Computed values

When Cu3TaTe4 (P-43m) (temperature: 900, bands: hse06, doping: 19) is calculated with Boltzmann transport with scattering in proportion to the density of states (r2SCAN's bands fitted to HSE06's, with spin-orbit coupling), the Seebeck coefficient α at 900 K for 10¹⁹ cm⁻³ electron doping with relaxation time τ ∝ 1/DOS is -493 μV K⁻¹ and the thermoelectric power for 10¹⁹ holes/cm³ at 900 K in the DOS scattering model is 345 μV K⁻¹.
We ran Boltzmann transport with scattering in proportion to the density of states (r2SCAN's bands fitted to HSE06's, with spin-orbit coupling) on Sn3As4 (P-43m) (temperature: 900, bands: hse06, doping: 19) and found that its Seebeck coefficient α at 900 K for 10¹⁹ cm⁻³ electron doping with relaxation time τ ∝ 1/DOS is -308 μV K⁻¹ and its thermoelectric power for 10¹⁹ holes/cm³ at 900 K in the DOS scattering model is 517 μV K⁻¹.
We ran Boltzmann transport with scattering in proportion to the density of states (r2SCAN's bands fitted to HSE06's, with spin-orbit coupling) on Cs₂VSbO₆ (Pnma, #62) (temperature: 900, bands: hse06, doping: 19) and found that its Seebeck coefficient α at 900 K for 10¹⁹ cm⁻³ electron doping with relaxation time τ ∝ 1/DOS is -528 μV K⁻¹ and its thermoelectric power for 10¹⁹ holes/cm³ at 900 K in the DOS scattering model is 603 μV K⁻¹.
When Zr2Ni2InBi (I-42d) (temperature: 900, bands: hse06, doping: 19) is calculated with Boltzmann transport with scattering in proportion to the density of states (r2SCAN's bands fitted to HSE06's, with spin-orbit coupling), the Seebeck coefficient α at 900 K for 10¹⁹ cm⁻³ electron doping with relaxation time τ ∝ 1/DOS is -304 μV K⁻¹ and the thermoelectric power for 10¹⁹ holes/cm³ at 900 K in the DOS scattering model is -200 μV K⁻¹.